{"formula": "HfRu2In", "sg": "Fm-3m", "xc": "DFT (LDA)", "bulk modulus B [GPa]": 220}
{"formula": "rhombohedral NaGeAs", "sg": "R3m", "xc": "N12", "bulk modulus B [GPa]": 35}